Computed values

- Pd5Te in C2/m, (010) surface, 7.9 Å film: HSE06 hybrid DFT work function Φ 4.48 eV
- SrMgZn, thin film exposing the (001) face, film thickness ~8 Å, plane indexed on the ordered lattice: LDA+U work function Φ 2.51 eV